Simulation summary

With r2SCAN meta-GGA, we obtain for Sc3Co2Ge4 (C2/m) a per-atom electron population of the occupied Ge(4p) states of 3.1 and an occupied Ge 4p band center relative to the Fermi level of -3.39 eV.